First-principles data

| crystal | space group | functional | result |
|---|---|---|---|
| Ni9InGa2 | P4/mmm | r2SCAN | interband ε2 at 0.5 eV 41; interband ε2 at 0.75 eV 67; interband ε2 at 1 eV 65; interband ε2 at 1.25 eV 53; interband ε2 at 1.5 eV 42; interband ε2 at 2 eV 23 |
| Rh3PdGe4 | Pm | r2SCAN | N_4d(EF) of Rh in states/(eV·Rh atom) 0.32; N_4d(EF) of Pd in states/(eV·Pd atom) 0.10; N_4s(EF) of Ge in states/(eV·Ge atom) 0.026; N_4p(EF) of Ge in states/(eV·Ge atom) 0.21 |